Computed values

| compound | space group | theory | result |
|---|---|---|---|
| CdLaRbSe3 | Cmcm | r²SCAN+rVV10 | first-neighbor distance r(Cd–Se) 2.60 Å; first-neighbor distance r(La–Se) 3.02 Å; first-neighbor distance r(Rb–Se) 3.45 Å |
| BaInPbH | P3m1 | r²SCAN+rVV10 | first-neighbor distance r(In–H) 1.92 Å; first-neighbor distance r(Ba–H) 2.81 Å; first-neighbor distance r(In–Pb) 2.91 Å |
| NaTlLaCl5 | C2/c | r²SCAN+rVV10 | first-neighbor distance r(Na–Cl) 2.62 Å; first-neighbor distance r(La–Cl) 2.76 Å; first-neighbor distance r(Tl–Cl) 3.09 Å |
| ScPtF7 | P21/c | DFT-r2SCAN | first-neighbor distance r(Pt–F) 1.92 Å; first-neighbor distance r(Sc–F) 2.01 Å |